{"compound": "decomposition of adsorbed MoO(acac) to adsorbed Mo(acac) and an adsorbed O atom on Mo(110)", "system": "acac: acetylacetonate", "method": "RPBE//rev-vdW-DF2", "activation energy (E_a) relative to the adsorbed reactant state [eV]": 0.88}
{"compound": "reaction Ru(CH2CHCHCH2)(PhEt)* → Ru(CH2CHCHCH2)* + PhEt* on Ru(10-15) precovered with 5.9 O per nm²", "system": "1.69 nm² cell, PhEt: ethylbenzene", "method": "optB88-vdW//rev-vdW-DF2", "remark": "the same calculation in rev-vdW-DF2 missed its lab check on clean surfaces' barriers; the layer rearranges into a higher form than its reference, and a lower one may exist; the search may have missed a lower arrangement of the layer; a lower path, on which other bonds change too, may exist; only an estimate, as no saddle converged", "activation energy (E_a) relative to the adsorbed reactant state [eV]": 0.40, "apparent activation barrier, referenced to the gas-phase reactant [eV]": -2.57}
{"compound": "reaction Rh(C2H4)2(acac)* → Rh(C2H4)(acac)* + C2H4* on Rh(111) precovered with 10.2 H per nm²", "system": "1.57 nm² cell, acac: acetylacetonate", "method": "rev-vdW-DF2", "remark": "this method missed its lab check on clean surfaces' barriers; DFT didn't follow the whole path", "activation energy (E_a) relative to the adsorbed reactant state [eV]": 0.54, "apparent activation barrier, referenced to the gas-phase reactant [eV]": -1.57}
{"compound": "bond-breaking step Ir(CH₂CHCH₂)₃* → Ir(CH₂CHCH₂)₂(CH₂CHCH)* + hydrogen adatom on iridium (211) with a preadsorbed CH₂CHCH₂ density of 2.2 nm⁻²", "system": "slab cell with a surface area of 1.82 nm²", "method": "rev-vdW-DF2", "remark": "this method missed its lab check on clean surfaces' barriers", "activation energy (E_a) relative to the adsorbed reactant state [eV]": 0.22, "apparent activation barrier, referenced to the gas-phase reactant [eV]": -2.47, "E_TS(covered) − E_TS(clean), both relative to the gas phase [eV]": 2.88}
{"compound": "decomposition of MoO₂I* into MoOI* and O* over the Mo/Si-terminated (110) facet of MoSi₂ in its tetragonal phase", "method": "RPBE//rev-vdW-DF2", "activation energy (E_a) relative to the adsorbed reactant state [eV]": 0.53}
{"compound": "reaction HiPr-amd* → iPr-amd* + H* on Ni/Si-terminated NiSi(010) (axes b < a < c)", "system": "HiPr-amd: N,N'-diisopropylacetamidine, iPr-amd: N,N'-diisopropylacetamidinate", "method": "r2SCAN+rVV10//rev-vdW-DF2", "remark": "the same calculation in rev-vdW-DF2 missed its lab check", "activation energy (E_a) relative to the adsorbed reactant state [eV]": 1.11, "apparent activation barrier, referenced to the gas-phase reactant [eV]": -1.59}
{"compound": "surface reaction SiHI₂_ad → SiI₂_ad + H_ad on Si-terminated Mo₃Si(110) in the presence of 5.9 coadsorbed O per nm²", "system": "slab cell with a surface area of 1.35 nm²", "method": "RPBE//rev-vdW-DF2", "remark": "the layer rearranges into a higher form than its reference, and a lower one may exist", "activation energy (E_a) relative to the adsorbed reactant state [eV]": 0.77}
{"compound": "Ni(CO)* → Ni* + CO* on the Al-terminated (101̄1) surface of Ni₂Al₃", "method": "RPBE//rev-vdW-DF2", "activation energy (E_a) relative to the adsorbed reactant state [eV]": 0.94}
{"compound": "reaction Hf(CH3O)(MeCp)2(NH)* → Hf(CH3OH)(MeCp)2N* on Hf/N-terminated HfN(100)", "method": "RPBE//rev-vdW-DF2", "activation energy (E_a) relative to the adsorbed reactant state [eV]": 1.78}
{"compound": "ZrCl₂* → ZrCl* + Cl* on D0₂₃-ZrAl₃(110), Al-terminated", "method": "optB88-vdW//rev-vdW-DF2", "remark": "the same calculation in rev-vdW-DF2 missed its lab check", "activation energy (E_a) relative to the adsorbed reactant state [eV]": 0.69}
{"compound": "the reaction Ru(CO)5* → Ru(CO)4* + CO* on Al-terminated RuAl(100) precovered with 3.1 CH3CH(CH2)CH3 per nm²", "system": "1.61 nm² cell", "method": "optB88-vdW//rev-vdW-DF2", "remark": "the same calculation in rev-vdW-DF2 missed its lab check on clean surfaces' barriers", "activation energy (E_a) relative to the adsorbed reactant state [eV]": 0.80, "apparent activation barrier, referenced to the gas-phase reactant [eV]": -1.04, "E_TS(covered) − E_TS(clean), both relative to the gas phase [eV]": 0.99}
{"compound": "CH₃CH₂C* dissociating to CH₃CHC* + H* on Al/Cu-terminated θ-CuAl₂(101)", "method": "r2SCAN+rVV10//rev-vdW-DF2", "remark": "the same calculation in rev-vdW-DF2 missed its lab check", "activation energy (E_a) relative to the adsorbed reactant state [eV]": 0.87}
{"compound": "the reaction Hf(cyclo[C(CH2)CHCHCHCH])(CH3O)(MeCp)(CH3)* → Hf(CH3O)(MeCp)(CH3)* + cyclo[C(CH2)CHCHCHCH]* on Si-terminated HfSi(210) (axes b < c < a)", "method": "optB88-vdW//rev-vdW-DF2", "remark": "the same calculation in rev-vdW-DF2 missed its lab check; an adsorbate's ring lies on the surface, and has nearly left its metal", "activation energy (E_a) relative to the adsorbed reactant state [eV]": 0.53}
{"compound": "the reaction Ni(CH2CHCH2)(Cp)* → Ni(CH2CHCH2)* + (Cp)* on Al/Ni-terminated NiAl(110) precovered with 3.0 (Cp) per nm²", "system": "1.64 nm² cell", "method": "RPBE//rev-vdW-DF2", "remark": "the barrier may be too high, as the path starts above the reactants' lowest state; DFT didn't follow the whole path; the reactant is unbound in this method, so this means little", "activation energy (E_a) relative to the adsorbed reactant state [eV]": 3.15}
{"compound": "Co(CH₂CHCH₂)(CO)₃* dissociation to Co(CH₂CHCH₂)(CO)₂* and CO* on the Si-terminated CoSi₂(111) surface at a precoverage of 6.1 Co nm⁻²", "system": "slab cell with a surface area of 1.49 nm²", "method": "r2SCAN+rVV10//rev-vdW-DF2", "remark": "the same calculation in rev-vdW-DF2 missed its lab check on clean surfaces' barriers; a bond is so stretched that an adsorbate may be little more than its pieces; may include the slab's own magnetism; the barrier may be far too high, as the path may not begin at the reactant's lowest pose", "activation energy (E_a) relative to the adsorbed reactant state [eV]": 0.79}
{"compound": "SiH₂I₂(a) → SiHI₂(a) + H(a) on Si-terminated t-WSi₂(112) predosed to a coverage of 12.9 O atoms/nm²", "system": "slab cell with a surface area of 1.24 nm²", "method": "rev-vdW-DF2", "remark": "this method missed its lab check on clean surfaces' barriers; the surface itself rearranges; it may split as it lands; may include a further rebuilding of the surface", "activation energy (E_a) relative to the adsorbed reactant state [eV]": 1.28}
{"compound": "elementary step cyclo[C(CH₃)(SiCl₂)CHCHCHCH]* → MeCp* + SiCl₂* on ScSi(010) with mixed Sc/Si termination (cell axes ordered c < a < b)", "method": "r2SCAN+rVV10//rev-vdW-DF2", "remark": "the same calculation in rev-vdW-DF2 missed its lab check; the path may rise further; the barrier may be far too high, as the path may not begin at the reactant's lowest pose; only an estimate, as no saddle converged; further bonds break past the saddle", "activation energy (E_a) relative to the adsorbed reactant state [eV]": 0.30}
{"compound": "SiH₄* → SiH₃* + H* over Si-terminated TaSi₂(101̄2) in the presence of 7.9 CH₃O per nm²", "system": "slab cell with a surface area of 1.53 nm²", "method": "rev-vdW-DF2", "remark": "this method missed its lab check on clean surfaces' barriers; the surface itself rearranges; the layer rearranges into a lower form than its reference; an adsorbed state may be short-lived; it may split as it lands; the layer has a lower arrangement that the search missed; counts from the reactant's rearranged layer; the top may be too high, as its layer is in a higher form than the reactant's; the search may have missed a lower arrangement of the layer; may include a further rebuilding of the surface", "activation energy (E_a) relative to the adsorbed reactant state [eV]": 0.26}
{"compound": "dissociation of adsorbed Ni(CH₂CHCH₂)₂ into Ni(CH₂CHCH₂)(CH₂CHCH)* and H* on Ni-terminated δ-Ni₂Si(100) (lattice parameters b < a < c) bearing 5.7 Cl atoms per nm²", "system": "slab cell with a surface area of 1.05 nm²", "method": "r2SCAN+rVV10//rev-vdW-DF2", "remark": "the same calculation in rev-vdW-DF2 missed its lab check on clean surfaces' barriers", "activation energy (E_a) relative to the adsorbed reactant state [eV]": 1.06, "apparent activation barrier, referenced to the gas-phase reactant [eV]": -0.96}